Calculated properties

optB88-vdW//rev-vdW-DF2 gives CCHCH(O)CHCHC adsorbed on the Ru(10-15) surface (remark: the same calculation in rev-vdW-DF2 missed its lab check) a formation energy (against CH4(g), H2O(g) and H2(g)) of 5.60 eV. RPBE//rev-vdW-DF2 predicts that HCO on CHC-precovered Rh(111) (4.0 CHC/nm²) (slab cell with a surface area of 1.01 nm²) (remark: the same calculation in rev-vdW-DF2 missed its lab check on clean surfaces; the surface itself rearranges; the layer rearranges into a lower form than its reference) has a formation energy (against CH4(g), H2O(g) and H2(g)) of 2.03 eV. rev-vdW-DF2 predicts that SiH2Br adsorbed on the Mo(321) surface (remark: this method missed its lab check) has a formation energy (against SiH4(g), HBr(g) and H2(g)) of -3.28 eV. HSE06 predicts that F on O's site in amorphous InGaZnO4 (at an O site originally bonded to Zn at 1.91 Å, In at 2.16 Å, In at 2.16 Å, In at 2.29 Å, Fermi level at the conduction band minimum, against ½F2 and ½O2) (remark: a learned potential made the glass; not checked against measurements; one site in one model) has a formation energy (charge +1) of -0.73 eV. optB88-vdW//rev-vdW-DF2 predicts that CHNH adsorbed on the Ir(111) surface (remark: the same calculation in rev-vdW-DF2 missed its lab check) has a formation energy (against CH4(g), NH3(g) and H2(g)) of 0.82 eV.